DFT results

formula & functional & remark & result \\
\hline
the gas-phase dissociative electron attachment e⁻ + V(O)Me2 → V(O)Me⁻ + CH3 & r²SCAN-D4//ωB97X-D3(BJ) & not checked against measurements & thermochemical threshold energy at 0 K 1.35 eV \\
gas-phase reaction cyclo[C(CH2CH3)(SiCl3)CHCHCHCH] → cyclo[C(CHCH3)CHCHCHCH] + SiHCl3 & RPBE//PBE0-D3(BJ) & the same calculation in ωB97M-V missed its lab check on main-group barriers & activation enthalpy at 298 K (one step) 273.6 kJ/mol \\